Computed values

La$_{4}$SnBiO in Cmcm by r²SCAN+rVV10 -> net spin moment μ$_{S}$ from a spin-orbit calculation 1.92 μB per formula unit
Ca$_{4}$IrSb in C2/c by r²SCAN -> net spin moment μ$_{S}$ from a spin-orbit calculation 0.22 μB per formula unit
La$_{4}$IrAu$_{2}$ in C2/m by r²SCAN -> net spin moment μ$_{S}$ from a spin-orbit calculation 0.69 μB per formula unit
La$_{8}$Au$_{2}$In in C2/m by r²SCAN -> net spin moment μ$_{S}$ from a spin-orbit calculation 2.02 μB per formula unit
NaW$_{6}$CCl$_{18}$ in P1 by r²SCAN+U+rVV10 -> net spin moment μ$_{S}$ from a spin-orbit calculation 2.94 μB per formula unit
Ba$_{5}$Ca$_{2}$Ta$_{3}$O$_{15}$ in I4/m by r²SCAN -> net spin moment μ$_{S}$ from a spin-orbit calculation 1.00 μB per formula unit
CeIr$_{3}$ in P6$_{3}$/mmc by r²SCAN -> net spin moment μ$_{S}$ from a spin-orbit calculation 0.08 μB per formula unit
Ba$_{4}$MgSbO$_{8}$ in Cmmm by r²SCAN -> net spin moment μ$_{S}$ from a spin-orbit calculation 1.00 μB per formula unit
Sr$_{2}$Ca$_{3}$Sb$_{3}$ in P6$_{3}$/mcm by r²SCAN+rVV10 -> net spin moment μ$_{S}$ from a spin-orbit calculation 0.86 μB per formula unit
Sc$_{5}$Pt$_{3}$ in P4/ncc by r²SCAN -> net spin moment μ$_{S}$ from a spin-orbit calculation 0.00 μB per formula unit
Rb$_{2}$K$_{4}$Au$_{2}$O in I4/mmm by r²SCAN -> net spin moment μ$_{S}$ from a spin-orbit calculation 0.49 μB per formula unit
Ti$_{2}$TaSb in P4/mmm by r²SCAN -> net spin moment μ$_{S}$ from a spin-orbit calculation 0.27 μB per formula unit